Computed values

ordered Zr<sub>0.5</sub>Ti<sub>0.5</sub>Ge<sub>0.75</sub>Si<sub>1.25</sub> [No. 5] was studied in PET-OMat-S (machine-learned potential), where its G<sub>VRH</sub> equals 83.72 GPa, its VRH Young's modulus equals 203.2 GPa, its polycrystalline Poisson's ratio ν (Hill average) equals 0.213, its longitudinal sound speed in the polycrystalline material equals 6.505 km s⁻¹, its polycrystalline transverse sound velocity equals 3.926 km s⁻¹ and its Θ<sub>D</sub> (elastic) equals 510.6 K. As measured, MgO (Fm-3m) has a shear modulus of 131 GPa (periclase, 298 K, isotropic aggregate (VRH)), a Young's modulus of 320 GPa (cubic), a C11 of 297.08 GPa (single crystal, 298 K), a C12 of 95.1 GPa (periclase, single crystal, 298 K) and a C44 of 156.13 GPa (single crystal, 298 K). rocksalt MgO was studied in PBE+U, where its G<sub>VRH</sub> equals 118.5 GPa, its VRH Young's modulus equals 281.8 GPa, its c<sub>11</sub> equals 272.4 GPa, its c<sub>12</sub> equals 90.54 GPa and its c<sub>44</sub> equals 141.4 GPa. Within DFT-LDA, Ca2HfSnO6 [C2/m] is found to have a G<sub>VRH</sub> of 89.85 GPa, a VRH Young's modulus of 231.2 GPa, a polycrystalline Poisson's ratio ν (Hill average) of 0.286, a longitudinal sound speed in the polycrystalline material of 6.842 km s⁻¹ and a polycrystalline transverse sound velocity of 3.742 km s⁻¹. Within MACE-MPA-0 (machine-learned potential), AuCs<sub>2</sub>GaI<sub>6</sub> [No. 123] is found to have a G<sub>VRH</sub> of 7.92 GPa, a VRH Young's modulus of 20.61 GPa, a c<sub>11</sub> of 34.62 GPa, a c<sub>12</sub> of 12.64 GPa, a c<sub>13</sub> of 12.26 GPa and a c<sub>33</sub> of 19.19 GPa.